Computed values

When the (112̄0) surface plane of TiAl in P6̄m2, hexagonal (4.3 Å slab) is calculated with EAM (force field), the surface formation energy is 1.35 J m-2.
We ran PBE on the (112̄0) surface plane of InAlBAs₃ in P3m1, trigonal (7.9 Å slab) and found that its average nearest-neighbour interatomic distance is 2.305 Å, its separation of the film's two opposite outermost atomic planes is 7.187 Å and its minimum distance between any two atoms is 2.050 Å.
We ran PBE+D3(BJ) on a 2D sheet of ordered CuS₀.₅Te₀.₅ in P4mm, tetragonal (4L) and found that its cleaving energy is 0.87 J m-2.
When MoP in P6₃/mmc, hexagonal is calculated with PBE, the density of states N(E) averaged over approximately EF ± 0.2 eV is 0.445 states/eV per atom and the Fermi-surface average of vF is 5.806 10⁵ m/s.